Computed values

Crystal & Space group & Case & Theory & Remark & Result & experiment \\
\hline
BaZnF4 & Cmc21 & - & r²SCAN+rVV10 & - & d_h 8.3 pC/N; minimum principal strain per unit electric field along the polar axis -5.6 pC/N; maximum shear-mode piezoelectric charge coefficient 17.3 pC/N; max. thickness-shear k² 4.9 % & - \\
tetragonal Zr2Si (103) & I4/mcm & - & r2SCAN & - & workfunction 3.59 eV & - \\
triclinic (C4H4N2)(C2I2) & P-1 & (100) face & r²SCAN+rVV10 & - & specific surface energy 0.17 J/m² & - \\
rock-salt VC & Fm-3m & - & r²SCAN, from the Fermi surface & - & mean intraband plasma frequency 6.31 eV & - \\
Ba3Hg4Pb7 & C2/m & - & r2SCAN & - & G-modulus 12 GPa; Young's modulus 32 GPa & - \\
orthorhombic Zn2MgS3 & Cmc21 & - & AMSET without the carriers' screening of phonons (r²SCAN's bands fitted to HSE06's, with spin-orbit coupling) & - & hole mobility at 600 K (AMSET) 5 cm²/(V s); peak thermoelectric power factor (PF) for holes calculated with AMSET at 600 K 10.2 μW/(cm K²); AMSET-predicted Seebeck coefficient α at n_h = 10¹⁹ cm⁻³ and T = 600 K 489 μV/K; figure of merit zT at 600 K and optimal hole doping, using an assumed value of κ_l 0.41; second-best-axis μ_p at 600 K computed with AMSET 5 cm²/(V s); polar optical phonon scattering rate of holes in the pure crystal at 600 K 255.1 per ps & - \\
tetragonal Pt4Fe5 & I4/mmm & - & r2SCAN & - & mass per unit volume 14.18 g/cm^3; formation energy ΔE_cp relative to the most competing phases 61 meV per atom; energy of cohesion 5.37 eV atom⁻¹; electronic density of states at the Fermi level N(E_F) 0.59 per eV per atom & - \\
tetragonal In2Hg2Sr (103) & I4/mmm & - & r2SCAN & - & workfunction 3.80 eV & - \\
orthorhombic MoTa7 & Cmmm & - & r²SCAN+rVV10 & - & formation energy -0.05 eV atom⁻¹ & - \\
monoclinic InSc3S6 & C2 & temperature: 600 & r2SCAN & - & lattice contribution to the c-axis thermal conductivity at 600 K from Boltzmann transport theory at the r2SCAN level 1.38 W/(m K) & - \\
monoclinic CeTl2Se3 & P21/m & - & HSE06 & - & calculated energy gap 1.03 eV & - \\
orthorhombic Ba5B3O9CN & C2221 & - & r2SCAN & - & mass per unit volume 4.77 g/cm^3; formation energy ΔE_cp relative to the most competing phases 20 meV per atom; energy of cohesion 6.22 eV atom⁻¹ & - \\
hexagonal GaLuO3 & P63cm & - & HSE06, on the structure from r²SCAN, of the electrons alone, at long wavelengths & - & birefringence Δn calculated with HSE06 0.008; HSE06 refractive index 1.930 & - \\
Mg2Cu3Ge & P63/mmc & - & r2SCAN & - & volume 14.5 A^3/atom & - \\
monoclinic VSbO5 & C2/c & - & r²SCAN+U with the gap of HSE06, with independent particles & - & 248 nm k value of the film 0.62; film refractive index at 248 nm 2.52 & - \\
CsCl-type ZnSc & - & - & PBEsol & - & mass per unit volume 5.09 g/cm^3; formation energy ΔE_cp relative to the most competing phases -54 meV per atom; electronic density of states at the Fermi level N(E_F) 0.99 per eV per atom & - \\
SrGe2O5 & Pbam & - & DD-RSH-CAM with spin-orbit coupling & - & calculated minimum direct energy gap less the fundamental gap with the dielectric-dependent range-separated hybrid DD-RSH-CAM 0.07 eV & - \\
tetragonal Pd6FeTi (113) & P4/mmm & - & r²SCAN+rVV10 & - & workfunction 4.74 eV & - \\
cubic Ta3Zr3N & Fd-3m & - & r2SCAN & - & mass per unit volume 10.97 g/cm^3; formation energy ΔE_cp relative to the most competing phases 85 meV per atom; energy of cohesion 7.04 eV atom⁻¹; electronic density of states at the Fermi level N(E_F) 0.96 per eV per atom & - \\
hexagonal Y2Ge & P-62m & - & PBEsol & - & volume 24.7 A^3/atom & - \\
orthorhombic MgCu2SiS4 & Pmn21 & - & r²SCAN+rVV10 & - & mass per unit volume 3.47 g/cm^3; formation energy ΔE_cp relative to the most competing phases 8 meV per atom; energy of cohesion 4.24 eV atom⁻¹ & density 3.392 g/cm³ (orthorhombic, from X-ray cell) \\
monoclinic CrFeY2O6 (211) & P21/c & - & r2SCAN & - & specific surface energy 1.49 J/m² & - \\
triclinic Ni7Ta3 (-321) & P-1 & ISPIN = 1 & r²SCAN+rVV10 & - & specific surface energy 3.00 J/m² & - \\
PrRhGe3 & I4mm & (100) surface & r2SCAN & - & workfunction 4.08 eV & - \\
chalcopyrite CuGaS2 & I-42d & - & derived from AMSET without the carriers' screening of phonons (r²SCAN's bands fitted to HSE06's, with spin-orbit coupling), and from the phonons' Boltzmann equation (r²SCAN) & - & ZT_max (p-type, T = 600 K, κ_ph scaled from 300 K) 0.217 & - \\
orthorhombic Ga3CoSc & Pnma & - & r2SCAN & - & calculated energy gap 0.00 eV & - \\
Cs2Re2S5 & R-3c & - & r²SCAN+rVV10 & - & formation energy -0.95 eV atom⁻¹ & - \\
monoclinic Zn3AuCa2 & Cm & - & r2SCAN & - & magnetization M 0.00 μB/atom & - \\
rhombohedral Gd6TeO12 & R-3 & - & r2SCAN & without scattering by spins & κ_ph,a (300 K, r2SCAN BTE) 4.93 W/(m K); BTE-calculated b-direction phonon thermal conductivity κ_ph at room temperature in r2SCAN 4.93 W/(m K); lattice contribution to the c-axis thermal conductivity at room temperature from Boltzmann transport theory at the r2SCAN level 6.17 W/(m K); average LTC at room temperature excluding isotope scattering, from r2SCAN Boltzmann transport calculations 5.37 W/(m K); largest principal value of the r2SCAN BTE lattice thermal conductivity tensor at room temperature 6.17 W/(m K) & - \\
forsterite (Mg2SiO4) & - & - & r2SCAN & - & largest principal value of the r2SCAN BTE lattice thermal conductivity tensor at room temperature 13.91 W/(m K) & - \\
rhombohedral Pd4Y3 & R-3 & - & r2SCAN & - & volume 20.6 A^3/atom & - \\
tetragonal CuYSb2 & P4/nmm & - & r2SCAN & - & mass per unit volume 7.19 g/cm^3; formation energy ΔE_cp relative to the most competing phases 0 meV per atom; energy of cohesion 3.98 eV atom⁻¹; electronic density of states at the Fermi level N(E_F) 0.30 per eV per atom & - \\